DFT results

a Ga dangling bond (backed by two As and one O) near the interface of Al2O3 on cation-terminated In0.5Ga0.5As(001) (0.5 Å into the In0.5Ga0.5As from interface 2, the lower cation-terminated (001) face of In0.5Ga0.5As against Al2O3, total charge 0, reaction: Ga-H + H2O → Ga-OH + H2) was studied in HSE06 hybrid DFT (remark: one path at one site in one model; an end point may not be fully relaxed; the path dips below its end; the products have a lower arrangement; not checked against measurements), where its reaction energy (final less initial state) equals 0.42 eV.

An O atom (bonded to 1 In and 2 Ga; 3.01 Å from the defect) at an O vacancy (charge +2; the missing O was bonded to 1 In and 2 Zn; nearest metals In at 2.3 Å, Zn at 2.5 Å, Zn at 2.8 Å, Ga at 3.2 Å and Ga at 3.4 Å) in low-density a-InGaZnO4 model with ρ = 4.75 g·cm⁻³ was studied in HSE06 on r2SCAN geometries (remark: such values missed their lab check; a learned potential made the glass), where its quadrupole coupling C_Q of ¹⁷O equals -5.43 MHz.

gaseous VI2 was studied in PBE0-D3(BJ), where its energy of the broken-symmetry doublet relative to the quartet equals 81.7 kJ/mol.

gaseous MoO2Cl(SMe2) (name: chloro(dimethyl sulfide)dioxomolybdenum) was studied in ωB97M-V//ωB97X-D3(BJ) (remark: not checked against measurements), where its adiabatic ionization energy equals 7.39 eV.

An In atom (bonded to 5 O; 2.63 Å from the defect) at an O vacancy (charge +2; the missing O was bonded to 2 In and 1 Zn; nearest metals In at 2.6 Å, In at 2.6 Å, Zn at 2.9 Å, Ga at 3.1 Å and In at 3.5 Å) in amorphous In-Ga-Zn oxide (In:Ga:Zn = 3:1:1) was studied in r2SCAN meta-GGA (remark: such values missed their lab check, which had only other elements; a learned potential made the glass; includes a lasting rearrangement of the glass), where its quadrupole coupling C_Q of ¹¹⁵In equals 414 MHz and its field-gradient asymmetry η equals 0.14.

the cyclo-CH2CH2CH2CH2CH2CH adsorption structure on W(110) was studied in rev-vdW-DF2, where its net Bader charge on the adsorbate equals -0.45 e, its work function change on adsorption (one adsorbate per 1.14 nm²) equals -0.75 eV and its highest harmonic wavenumber of the adsorbate equals 2972 cm-1.

Within ωB97X-D3(BJ), gaseous SiCpCl⁻ (doublet, rearranged, anion of: chloro(cyclopentadienyl)silicon) is found to have a Hirshfeld charge on the Si atom of -0.17 e, a Hirshfeld charge on the Cl atom of -0.34 e, a Hirshfeld spin population on the Si atom of 0.78 and a Hirshfeld spin population on the Cl atom of 0.08.

Within harmonic transition-state theory on RPBE//rev-vdW-DF2, the reaction H2* → 2 H* on Al-terminated γ-TiAl(110) (remark: a lower path, on which other bonds change too, may exist) is found to have a log10 of the forward rate constant in s⁻¹ (200 °C) of -0.2, a log10 of the forward rate constant in s⁻¹ (300 °C) of 1.5, a log10 of the forward rate constant in s⁻¹ (400 °C) of 2.7, a log10 of the backward rate constant in s⁻¹ (300 °C, per site at unit coverages) of -2.2 and a log10 of the reaction probability per collision from the gas (300 °C) of -10.6.